Calculated properties

Q: What does DFT-r2SCAN give for Cu$_{6}$AsSe$_{2}$ in C2/c, no. 15?
A: The electron occupation of the 3d subshell per copper atom is 9.7, the E$_{F}$-referenced center of mass of the occupied Cu 3d partial DOS is -2.76 eV, the electron occupation of the 4s subshell per arsenic atom is 1.7, the E$_{F}$-referenced center of mass of the occupied As 4s partial DOS is -11.82 eV, the electron occupation of the 4p subshell per arsenic atom is 4.2 and the E$_{F}$-referenced center of mass of the occupied As 4p partial DOS is -4.02 eV.

Task: estimate the r2SCAN+rVV10 result for Cs$_{2}$MnTiS$_{4}$ in Fddd, no. 70.
Answer: electron density-of-states effective mass 3.1 mₑ, N$_{c}$ at 300 K 1.4e+20 cm^-3, energy separation to the next conduction band of the same spin 0.27 eV, hole effective mass m$_{h}$* 2.9 mₑ, hole density-of-states effective mass 5.0 mₑ and valence band effective density of states N$_{v}$ at 300 K 2.8e+20 cm^-3

Q: What does DFT-r2SCAN give for Fe$_{5}$IrPt$_{2}$ in I4/mmm, no. 139?
A: The formation energy from the elements is -0.20 eV atom⁻¹.

Task: estimate the r2SCAN+U result for Ca$_{2}$CrTa$_{2}$O$_{8}$ in P$\bar{1}$, no. 2.
Answer: net magnetization 0.00 μ_B/atom

Task: estimate the r2SCAN+U result for TlCdVF6 in Imma.
Answer: net magnetization 0.00 μ_B/atom

Q: What does DFT-r2SCAN give for UGd2Se5 in Pnma, no. 62?
A: The electron occupation of the 5d subshell per gadolinium atom is 1.8, the electron occupation of the 4f subshell per gadolinium atom is 7.1, the occupied Gd 4f band centre relative to the VBM is -5.90 eV, the electron occupation of the 6d subshell per uranium atom is 2.4, the electron occupation of the 5f subshell per uranium atom is 2.9 and the occupied U 5f band centre relative to the VBM is -0.93 eV.

Q: What does r2SCAN+U+rVV10 give for CsNiFe$_{2}$Cl$_{8}$ in C2/m, no. 12?
A: The nickel 3d density of states at the Fermi energy per eV per nickel atom is 0.031, the iron 3d density of states at the Fermi energy per eV per iron atom is 3.03 and the chlorine 3p density of states at the Fermi energy per eV per chlorine atom is 0.22.

Q: What does DFT-r2SCAN give for Na$_{4}$Pm$_{3}$TbS$_{8}$ in R$\bar{3}$m, no. 166?
A: The electron band mass is 0.63 mₑ.

Q: What does DFT-r2SCAN give for HoZn3 in Pnma?
A: The absorption cross section per unit volume of a small sphere in water from 400 to 700 nm is 14 μm²/μm³ and the absorption cross section per unit volume of a small sphere in water from 700 to 1350 nm is 4.8 μm²/μm³.

Q: What does DFT-r2SCAN give for Y$_{2}$MgRu$_{5}$Si$_{2}$ in P4/mbm, no. 127?
A: The Ru–Si nearest-neighbor distance is 2.36 angstrom, the Mg–Ru nearest-neighbor distance is 2.77 angstrom and the Y–Si nearest-neighbor distance is 2.81 angstrom.

Task: estimate the r2SCAN+rVV10 result for Tl3Sc2PaS6 in C2/m.
Answer: Sc–S nearest-neighbor distance 2.60 angstrom, Pa–S nearest-neighbor distance 2.71 angstrom and Tl–S nearest-neighbor distance 3.27 angstrom

Q: What does DFT-r2SCAN give for NiAu$_{2}$ in I4/mmm, no. 139?
A: The volume is 15.3 A^3/atom.

Q: What does r2SCAN+rVV10 give for K$_{3}$ScU$_{2}$Se$_{6}$ in C2/m, no. 12?
A: The spin splitting between the valence band edges is 2.10 eV and the onset of opposite-spin states above the bottom of the conduction band is 0.32 eV.

Q: What does DFT-r2SCAN give for YRu3Si2 in P6/mmm?
A: The wavelength at the reflectance minimum is 440 nm and the dip reflectance is 40 %.

Q: What does DFT-r2SCAN give for SrCaMg$_{2}$Si$_{2}$ in P$\bar{3}$m1, no. 164?
A: The reflectivity for light of wavelength 450 nm is 50 %, the reflectivity for light of wavelength 550 nm is 53 %, the reflectivity for light of wavelength 633 nm is 53 % and the reflectivity for light of wavelength 650 nm is 53 %.

Task: estimate the DFT-r2SCAN result for Co$_{2}$ZnGa in P4/mmm, no. 123.
Answer: mean Bader charge on cobalt atoms -0.20 e, mean Bader charge on zinc atoms 0.18 e and mean Bader charge on gallium atoms 0.22 e